First-principles data

formula, space group, system, method, remark, formation energy [eV/atom], experiment
Ni8N, Fm-3m, -, PBEsol, -, 0.02, -
HgCdC2N4, "R-3m, no. 166", 2/2 SL, LDA, doubtful: it includes the strain energy of another functional's geometry, 0.14, -
Mg2Zn2Cd2S4TeSe, Cm, 2 + 2 superlattice, r²SCAN, -, -1.01, -
VBi2SbO8, "P2/c, no. 13", 2/2 SL, r²SCAN, -, -1.80, -
CdMgTeSe, "Cm, no. 8", 2/2 SL, PBEsol, -, -0.68, -
Rh2MnYLa, "Pmmn, no. 59", 2/2 SL, r²SCAN, -, -0.67, -
RuBC, "Pmm2, no. 25", 1/1 SL, revTPSS, doubtful: it includes the strain energy of another functional's geometry, 0.34, -
B2 AlPt, -, -, r²SCAN, -, -1.00, AlPt (P213): formation enthalpy = -47.95 kcal/mol (298 K)
cubic CaGeO3 perovskite, -, -, HSE06, -, -2.26, "CaGeO3 (triclinic, P-1): formation enthalpy = -1285.3 kJ/mol (298 K)"
SnZnTe2, "R-3m, no. 166", 1/1 SL, PET-OMat-S (machine-learned potential), -, -0.24, -
W2Ta, "Fd-3m, no. 227", -, LDA, doubtful: it includes the strain energy of another functional's geometry, 0.13, -
Co2Pt4WMo, "Amm2, no. 38", 1/1 SL, r²SCAN, doubtful: it includes the strain energy of another functional's geometry, -0.15, -
AuAgPt6, "P4/mmm, no. 123", 1/1 SL, vdW-DF-cx, -, 0.05, -
Cu4RhTi, "F-43m, no. 216", -, RPA@r2SCAN, -, -0.16, -
CdAlFe6, "Pm-3, no. 200", 1/1 SL, MACE-MPA-0 (machine-learned potential), -, 0.12, -
In2Co, "P4/mmm, no. 123", -, RPA@r2SCAN, -, 0.00, -